bare MgO(100) surface, C atom (bonded to 3 H and N; one of 2 alike) of intact adsorbed SiH3(NMe2), coverage 0.71 per nm² | r2SCAN ΔSCF on r2SCAN+rVV10 geometries (remark: not checked against measurements) | core-level C 1s binding-energy shift (relative to C bonded to 3 H and N in gaseous SiH3(NMe2)): -1.53 eV | initial-state part of the C 1s shift (relative to C bonded to 3 H and N in gaseous SiH3(NMe2)): -0.47 eV | final-state (screening) part of the C 1s shift (relative to C bonded to 3 H and N in gaseous SiH3(NMe2)): -1.06 eV
Mn substituting for Sc at the Σ11 (113)[1-10] symmetric tilt grain boundary in L12 Al3Sc, 1.81 solute atoms per nm² | r2SCAN + Landauer transport (remark: this method missed its lab check on pure metals' clean boundaries; what a magnetic solute adds depends strongly on the functional; may not be converged) | spin-up specific resistance: 3.34 fΩ m² | RA of the spin-down channel alone: 3.37 fΩ m²